* monoclinic Mg4PdBi (space group C2/c, #15): PBEsol (remark: without LO-TO splitting) highest phonon wavenumber at q = 0 (without LO–TO splitting) 291 cm^-1
* (100)-oriented orthorhombic Ca2Pb surface (space group Pnma, #62), slab thickness = 11.0 Å: PBEsol EA 2.52 eV